Simulation summary

Pd-Ag-Zn-Ga compound PdAgZnGa (space group F-43m)
functional: r2SCAN meta-GGA
nearest-neighbour bond length d(Ag–Zn): 2.69 angstrom
nearest-neighbour bond length d(Pd–Ga): 2.69 angstrom
nearest-neighbour bond length d(Pd–Zn): 2.69 angstrom

K₃CeSb₂O₆ (space group P-3m1)
functional: r²SCAN+U
nearest-neighbour bond length d(Sb–O): 1.93 angstrom
nearest-neighbour bond length d(Ce–O): 2.37 angstrom
nearest-neighbour bond length d(K–O): 2.87 angstrom